| Formula | Space group | Case | measured | Method | Remark | Surface energy [J/m²] |
|---|---|---|---|---|---|---|
| WMoSi4 | No. 67 | (110) surface plane, film thickness 3.9 Å | - | rSCAN | doubtful: it includes the strain energy of another functional's geometry | 2.52 |
| Ba3In2O6 | No. 139 | (101) surface plane, film thickness 8.2 Å | - | PBEsol | - | 0.69 |
| Pb2SSe | No. 166 | (11-20) surface plane, film thickness 8.5 Å | - | LDA | doubtful: it includes the strain energy of another functional's geometry | 0.44 |
| CuPt-ordered Ga2AsSb | No. 160 | (11-20) surface plane, film thickness 10.4 Å | - | r²SCAN | - | 0.56 |
| AuBiTe4 | No. 10 | (100) surface plane, film thickness 17.6 Å | - | PET-MAD-S 1.6 (machine-learned potential) | - | 0.21 |
| cesium tin(IV) iodide double perovskite | - | (111) surface plane, film thickness 13.9 Å | - | PET-MAD-S 1.6 (machine-learned potential) | - | 0.07 |
| calcium molybdate | No. 88 | (001) surface plane, film thickness 13.8 Å | - | PET-OMat-S (machine-learned potential) | - | 0.38 |
| AgCu4Al5 | No. 8 | (010) surface plane, film thickness 6.1 Å | - | PET-OMat-S (machine-learned potential) | - | 1.12 |
| ScInO3 | No. 161 | (11-20) surface plane, film thickness 10.8 Å | - | vdW-DF | doubtful: it includes the strain energy of another functional's geometry | 1.38 |
| fluorite-type PtIn2 | - | (111) surface plane, film thickness 14.9 Å | - | WC | doubtful: it includes the strain energy of another functional's geometry | 0.87 |
| 3R-calcium disilicide | No. 166 | (11-20) surface plane, film thickness 3.8 Å | - | WC | doubtful: it includes the strain energy of another functional's geometry | 0.99 |
| L12 Fe3Pt | Pm-3m | (111) surface, 8.6 Å film | - | LDA | doubtful: it includes the strain energy of another functional's geometry | 2.46 |
| TlSe-type thallium indium ditelluride | No. 140 | (101) surface plane, film thickness 10.7 Å | - | PW91 | doubtful: it includes the strain energy of another functional's geometry | 0.38 |
| Ga3PAs2 | Imm2 | (010) surface, 11.8 Å film | - | PET-OMat-S (machine-learned potential) | - | 0.56 |
| L12 AuCu3 | No. 221 | (111) surface plane, film thickness 8.6 Å | - | SCAN | doubtful: it includes the strain energy of another functional's geometry | 1.34 |
| MoPt2-type VNi2 | - | (010) surface plane, film thickness 7.0 Å | - | PET-OMat-S (machine-learned potential) | - | 2.81 |
| MoGe | No. 191 | (10-10) surface plane, film thickness 10.9 Å | - | PBE | - | 1.70 |
| YSn3 | No. 221 | (111) surface plane, film thickness 13.3 Å | - | PET-MAD-S 1.6 (machine-learned potential) | - | 0.45 |
| SnSi2O6 | No. 15 | (001) surface plane, film thickness 7.7 Å | - | PET-OMat-S (machine-learned potential) | - | 1.70 |
| MgZn3S3Se | Cm | (010) surface, 3.9 Å film | - | TPSS | doubtful: it includes the strain energy of another functional's geometry | 0.31 |
| hcp germanium | No. 194 | (0001) surface plane, film thickness 12.5 Å | Ge (Fd-3m): surface energy = 1.06 J/m² ({111} implied) | PET-OMat-S (machine-learned potential) | - | 0.37 |
| CoNiAl2 | No. 4 | (100) surface plane, film thickness 9.1 Å | - | r²SCAN | - | 2.00 |
| B19 MoPt | - | (001) surface plane, film thickness 9.8 Å | - | MEAM (force field) | - | 2.14 |
| InGaAs2 | No. 156 | (11-20) surface plane, film thickness 8.3 Å | - | r²SCAN | - | 0.49 |
| sodium lanthanum oxide | No. 141 | (110) surface plane, film thickness 6.8 Å | - | PBE+rVV10L | doubtful: it includes the strain energy of another functional's geometry | 1.25 |
| TiMo6 | C2/m | (110) surface, 8.6 Å film | - | PBEsol | - | 3.32 |
| vacancy-ordered double perovskite Rb2PdCl6 | Fm-3m | (111) surface, 17.1 Å film | - | PBEsol | - | 0.08 |
| NiCu2 | No. 139 | (001) surface plane, film thickness 15.8 Å | - | SevenNet-l3i5 (machine-learned potential) | - | 1.47 |
| TaWMo | No. 38 | (010) surface plane, film thickness 4.5 Å | - | PBEsol | - | 3.18 |
| HfZrC2 | No. 123 | (110) surface plane, film thickness 7.0 Å | - | PW91 | doubtful: it includes the strain energy of another functional's geometry | 1.66 |
| SnO2 | P3221 | (0001) surface, 12.8 Å film | - | PBE | - | 0.32 |
| Hf3O8 | Cmmm | (010) surface, 5.6 Å film | - | SevenNet-0 (machine-learned potential) | - | 0.88 |